PBE+U predicts that Ta3VS10 (space group Amm2) has a volume per atom of 28 A^3/atom.
PBE gives cubic FePtNi$_{6}$ (space group Fm-3m) (biaxially strained by +2% in the (111) plane) a volume per atom of 12 A^3/atom.
PBEsol predicts that a two-dimensional crystal of Sn$_{5}$S$_{9}$Se (in-plane ε$_{xx}$ = ε$_{yy}$ = +3%) has a direction-averaged hole mass m$_{h}$ (harmonic mean) of 0.474 m_e, an E(ε) − E(0) of 17.97 meV atom⁻¹ and a mean in-plane 2D stress (positive = tensile) of 2.359 N/m.
LAK gives trigonal Hf$_{2}$Si$_{4}$C$_{3}$Ge$_{3}$ (space group P3m1) a calculated band gap E$_{g}$ of 0.0 eV.